We ran HSE06 on Rh3P2 [P-4m2] and found that its DOS within ~0.4 eV of E_F is 0.338 states/eV per atom.
We ran HSE06 on Mo3CrNb2 [R-3m] and found that its DOS within ~0.4 eV of E_F is 0.679 states/eV per atom, its polycrystalline shear modulus in the Voigt-Reuss-Hill approximation is 60.74 GPa, its Young's modulus E in the Hill approximation is 168.3 GPa, its highest zone-center phonon frequency of the computed cell is 367.8 cm-1, its ΔH_mix relative to NbCr2 (Fd-3m) and NbMo2 (Fd-3m) is 5.516 meV per atom and its polycrystalline Poisson's ratio ν (Hill average) is 0.385.
We ran HISS on W5Ag [Cmmm] and found that its DOS within ~0.4 eV of E_F is 0.511 states/eV per atom.
We ran r²SCAN+rVV10 on Zr2NbCo6Sn3 [Immm] and found that its DOS within ~0.4 eV of E_F is 0.143 states/eV per atom, its spin polarization near the Fermi level is 94.37 % and its largest single-site spin moment (m_max) is 1.332 Bohr magnetons.